Task: estimate the PBEsol result for a Pt dopant on an Al site (Pt_Al) in Ti3AlC2 MAX phase (on 1 of 8 sublattice sites).
Answer: density of states within about 0.4 eV of the Fermi level 0.380 states/eV per atom

Q: What does vdW-DF2 give for a neutral Ga-on-Zr antisite (Ga_Zr) (11-fold site) in Zr5Ga2Sb (No. 69) (32-atom supercell)?
A: The density of states within about 0.4 eV of the Fermi level is 1.046 states/eV per atom.

Q: What does r2SCAN give for a Sc dopant on a U site (Sc_U) (site 1 of 4) in U4B3C5 (No. 25) (doped with 25% scandium)?
A: The density of states within about 0.4 eV of the Fermi level is 0.827 states/eV per atom.

Task: estimate the HSE06 result for Ni24CrGe11 (P-62m).
Answer: density of states within about 0.4 eV of the Fermi level 0.291 states/eV per atom, spin polarisation near the Fermi level -3.28 % and largest spin moment on one atom 3.357 μB

Task: estimate the TM result for Au3SnBiSb (No. 63).
Answer: density of states within about 0.4 eV of the Fermi level 0.443 states/eV per atom

Q: What does HSE06 give for a neutral O interstitial in gamma-VH2 (Fm-3m) (24-atom cell)?
A: The density of states within about 0.4 eV of the Fermi level is 0.126 states/eV per atom, the spin polarisation near the Fermi level is -30.33 % and the net spin moment of the cell is 12.02 μB.

Q: What does r2SCAN+D3(BJ) give for a neutral vacancy on the In sublattice (V_In) in Nb3In (No. 123) (32-atom supercell)?
A: The density of states within about 0.4 eV of the Fermi level is 0.639 states/eV per atom.

Task: estimate the PBEsol result for neutral Cu at an interstitial site (Cu_i) in Ge5Si2C (No. 35) (32-atom supercell).
Answer: density of states within about 0.4 eV of the Fermi level 0.262 states/eV per atom

Q: What does LDA give for LaYCo2 (C2)?
A: The density of states within about 0.4 eV of the Fermi level is 1.281 states/eV per atom.

Task: estimate the PBEsol result for a Hg dopant on an Al site (Hg_Al) (next to 6 Al and 6 Co) in Co3CuAl3 (No. 160) (doped with 8.33% mercury).
Answer: density of states within about 0.4 eV of the Fermi level 0.763 states/eV per atom, spin polarisation near the Fermi level -37.94 % and largest spin moment on one atom 1.731 μB

Task: estimate the optB88-vdW result for a neutral Co-on-La antisite (Co_La) in La3CoAl3Sn2 (No. 157) (27-atom supercell).
Answer: density of states within about 0.4 eV of the Fermi level 0.622 states/eV per atom, spin polarisation near the Fermi level -9.42 %, net spin moment of the cell 2.035 μB and largest spin moment on one atom 1.529 μB

Task: estimate the vdW-DF3-opt2 result for a Mg dopant on an Ag site (Mg_Ag) (site 1 of 2) in Pt3Ag4 (No. 146) (on 1 of 16 sublattice sites).
Answer: density of states within about 0.4 eV of the Fermi level 0.611 states/eV per atom

Q: What does MVS give for a Zr dopant on a Nb site (Zr_Nb) in NbSe4 (No. 15) (on 1 of 6 sublattice sites) (remark: doubtful: the cells may differ in a second way, such as a distortion that only some of them made, so their differences needn't come from the stated change)?
A: The density of states within about 0.4 eV of the Fermi level is 0.192 states/eV per atom.

Q: What does optB88-vdW give for Hf4Co7Ge6 (Im-3m)?
A: The density of states within about 0.4 eV of the Fermi level is 0.527 states/eV per atom.

Task: estimate the PBEsol result for Ba2ScTiO6 (No. 225).
Answer: density of states within about 0.4 eV of the Fermi level 0.651 states/eV per atom, spin polarisation near the Fermi level -26.63 % and largest spin moment on one atom 0.135 μB

Q: What does PBEsol give for TaNi9Sb2 (No. 123)?
A: The density of states within about 0.4 eV of the Fermi level is 0.661 states/eV per atom.